DFT results

Within r2SCAN meta-GGA, PtPd5Mn2 in Pbam, #55 is found to have an average volume per atom of 14.9 A^3/atom. Within r2SCAN meta-GGA, Ag4PtPd3 in Immm, #71 is found to have an average volume per atom of 16.1 A^3/atom. HfS in P63/mmc was studied in r2SCAN meta-GGA, where its average volume per atom equals 16.9 A^3/atom. Au2Pd9Mo in P4/mmm, #123 was studied in r2SCAN meta-GGA, where its average volume per atom equals 15.3 A^3/atom. Within r2SCAN meta-GGA, Sn2VTi3N2 in P3m1, #156 is found to have an average volume per atom of 14.2 A^3/atom. Within r2SCAN meta-GGA, WNbB in Cmcm, #63 is found to have an average volume per atom of 12.9 A^3/atom. Within r2SCAN meta-GGA, Mg2PtAg in Fm-3m is found to have an average volume per atom of 16.6 A^3/atom. Within r2SCAN meta-GGA, Sc3Ni2Al4 in P-6 is found to have an average volume per atom of 16.6 A^3/atom.